First-principles data

Task: estimate the r²SCAN result for MgCu2Au5 (P4/mmm).
Answer: volume per atom 15.9 Å^3/atom

Task: estimate the r²SCAN result for CaCu3Ni4O12 (Im-3) (no spin).
Answer: density 6.06 g/cm3, cohesive energy per atom 4.44 eV/atom and density of states at the Fermi level 0.476 per eV per atom

Task: estimate the r²SCAN+U+rVV10 result for RbNaMn2O4 (Pmmn).
Answer: volume per atom 12.4 Å^3/atom

Q: What does r²SCAN+rVV10 give for CdF2 (P-3m1)?
A: The ΔEf is -2.39 eV/atom.
In experiments on CdF2 (C1 (fluorite), Fm-3m), the formation enthalpy is -700.4 kJ/mol (298.15 K).

Task: estimate the HSE result for K3V(O2)4 (I-42m).
Answer: theoretical Eg 3.06 eV

Task: estimate the r²SCAN+D4 result for PCl5 (R3m).
Answer: total magnetic moment per atom 0.00 μ_B/atom

Task: estimate the r²SCAN result for ZrReP (Pnma).
Answer: total magnetic moment per atom 0.00 μ_B/atom

Q: What does r²SCAN+rVV10 give for CaICl (C2/m)?
A: The volume per atom is 34.2 Å^3/atom.

Task: estimate the r²SCAN+rVV10 result for CuI (P3m1).
Answer: total magnetic moment per atom 0.00 μ_B/atom

Task: estimate the r²SCAN result for ordered K0.5Li1.5Te (P4/nmm).
Answer: rigidity modulus 16 GPa and E 39 GPa

Task: estimate the r²SCAN+rVV10 result for MnBe2P2 (P-3m1).
Answer: largest local moment 4.24 μB, Js 0.00 T, magnitude of the spin polarisation P at the Fermi energy 0.0 % and energy change from FM to the most stable non-FM ordering -58 meV per magnetic atom

Task: estimate the r²SCAN result for La2Pt5Si3 (Ibam).
Answer: total magnetic moment per atom 0.00 μ_B/atom

Task: estimate the GGA-PBE result for Cr3Re (Pm-3n).
Answer: ΔEf 0.05 eV/atom

Q: What does r²SCAN+rVV10 give for Cs2AuBi (Pmma)?
A: The ΔEf is -0.42 eV/atom.

Q: What does r²SCAN+U give for TbCrO4 (Cmc21) (remark: 4f moments left out)?
A: The total magnetic moment per atom is 0.17 μ_B/atom.

Q: What does r²SCAN give for YbCuAl2 (R-3m)?
A: The density is 6.80 g/cm3, the formation energy ΔEcp relative to the most competing phases is 8 meV atom⁻¹, the cohesive energy per atom is 3.70 eV/atom and the density of states at the Fermi level is 0.67 per eV per atom.